cesium tetrachloroferrate(III) (Pnma, orthorhombic)
functional: rMGGAC
largest single-site spin moment (m_max): 4.018 Bohr magnetons

CsK2CoO2 (I4/mmm)
functional: mBEEF
largest single-site spin moment (m_max): 1.796 Bohr magnetons

Ba3SrNb2O9 (P-3m1, trigonal), rhenium-on-niobium substitution (Re_Nb), doped with 16.7% rhenium
functional: r2SCAN meta-GGA
remark: doubtful: differences from other cells or methods may come from unequal k-meshes, smearings or other settings
largest single-site spin moment (m_max): 0.977 Bohr magnetons

Ag3MnF7 (010) surface (Cm, monoclinic), film thickness 3.5 Å
functional: DFT (PBEsol)
largest single-site spin moment (m_max): 2.416 Bohr magnetons

RbCrSe2 (R3m, rhombohedral)
functional: r²SCANh
largest single-site spin moment (m_max): 3.190 Bohr magnetons

LiLa2ReO6 (P21/c, monoclinic)
functional: MS0
largest single-site spin moment (m_max): 1.495 Bohr magnetons

Cu2CdSiSe4 (Pmn21), C substituting for Se (site 2 of 3), 1 in 16
functional: r²SCAN+D3(BJ)
largest single-site spin moment (m_max): 0.017 Bohr magnetons

SrVZnF6 (P312), (11-20) surface, 5.4 Å film
functional: HISS
largest single-site spin moment (m_max): 2.364 Bohr magnetons

Y6MoO12 (R-3), Hf substituting for Y, 1 in 12
functional: HSE06 hybrid DFT
remark: doubtful: two programs disagree under PBEsol
largest single-site spin moment (m_max): 0.602 Bohr magnetons

lukechangite Na3Ce2C4O12F
functional: DFT (PBEsol)
largest single-site spin moment (m_max): 0.931 Bohr magnetons

Sr2MnS2F2 (P-4m2, tetragonal)
functional: optB88-vdW
largest single-site spin moment (m_max): 4.071 Bohr magnetons

Mg2CoWO6 (R3, rhombohedral)
functional: OFR2
largest single-site spin moment (m_max): 2.577 Bohr magnetons

InMnGaF6 (11-20) surface (P312, trigonal), film thickness 5.4 Å
functional: r²SCAN+rVV10
largest single-site spin moment (m_max): 4.313 Bohr magnetons

LiFeSn2O6 (001) surface (C2/c, monoclinic), film thickness 5.5 Å
functional: HSE06 hybrid DFT
remark: not the ground state; doubtful: the result may have an error that comes from the set-up or the analysis
largest single-site spin moment (m_max): 4.001 Bohr magnetons

MnPd2Ga, (100)-oriented film, ~8 Å thick ({110} of the parent tetragonal lattice), outermost Ga replaced by Al
functional: r2SCAN meta-GGA
largest single-site spin moment (m_max): 4.507 Bohr magnetons

Ti2VSn2S10 (C2/m, monoclinic), 2D sheet, 1 layer thick
functional: HSEsol
largest single-site spin moment (m_max): 1.068 Bohr magnetons

CsCrTe2 (11-20) surface (R-3m, rhombohedral), film thickness 4.1 Å
functional: r2SCAN meta-GGA
largest single-site spin moment (m_max): 3.413 Bohr magnetons

tetragonal barium tungstate, lutetium-on-barium substitution (Lu_Ba), on 1 of 4 sublattice sites
functional: DFT (PBEsol)
largest single-site spin moment (m_max): 0.190 Bohr magnetons

FePd2Ni5 (Pbam, orthorhombic), neutral nickel antisite on the iron site (Ni_Fe), 32-atom simulation cell
functional: HISS
largest single-site spin moment (m_max): 3.544 Bohr magnetons

vanadyl difluoride (Imm2, orthorhombic), 2D sheet, 2L
functional: rev-vdW-DF2
largest single-site spin moment (m_max): 1.026 Bohr magnetons

La2Ti2SiO9 (C2/m, monoclinic), vanadium-on-titanium substitution (site 1 of 2), on 1 of 4 sublattice sites
functional: r2SCAN meta-GGA
largest single-site spin moment (m_max): 0.910 Bohr magnetons

Al4TiGeO10 (Amm2, orthorhombic), silicon-on-aluminum substitution (Si_Al) (site 2 of 2), doped with 25% silicon
functional: r²SCAN+rVV10
largest single-site spin moment (m_max): 0.718 Bohr magnetons

AuCr4GaS8 (F-43m)
functional: HSEsol
remark: not the ground state
largest single-site spin moment (m_max): 2.916 Bohr magnetons

Rh5Co7 (P3m1, trigonal)
functional: HSE06 hybrid DFT
largest single-site spin moment (m_max): 2.324 Bohr magnetons

Ga6AlSb7 (R3, rhombohedral), neutral vacancy on the antimony sublattice (V_Sb) (site 3 of 3), 28-atom simulation cell
functional: PBE0
largest single-site spin moment (m_max): 0.059 Bohr magnetons

MgV2O4 (I41/amd, tetragonal), antimony-on-vanadium substitution (Sb_V), on 1 of 8 sublattice sites
functional: r2SCAN meta-GGA
largest single-site spin moment (m_max): 1.912 Bohr magnetons

Sr2FeAuO6 (11-20) surface (R-3, rhombohedral), film thickness 5.6 Å
functional: HSEsol
remark: not the ground state
largest single-site spin moment (m_max): 2.693 Bohr magnetons

Y6CoBr10 (010) surface (P-1, triclinic), film thickness 8.0 Å
functional: DFT (PBEsol)
largest single-site spin moment (m_max): 0.069 Bohr magnetons

KFeSSe (P2, monoclinic), neutral vacancy on the potassium sublattice (V_K) (site 1 of 2), 48-atom simulation cell
functional: HSE06 hybrid DFT
largest single-site spin moment (m_max): 3.625 Bohr magnetons

K3CrH6 (110) surface (Fm-3m, cubic), film thickness 8.9 Å
functional: HSE12s
largest single-site spin moment (m_max): 2.468 Bohr magnetons

VNCl4 (P-1, triclinic), carbon-on-nitrogen substitution (C_N), on 1 of 6 sublattice sites
functional: rVV10
remark: doubtful: differences from other cells or methods may come from unequal k-meshes, smearings or other settings
largest single-site spin moment (m_max): 0.382 Bohr magnetons

HfCrRuAl (110) surface (F-43m, cubic), film thickness 19.8 Å
functional: r2SCAN meta-GGA
largest single-site spin moment (m_max): 3.605 Bohr magnetons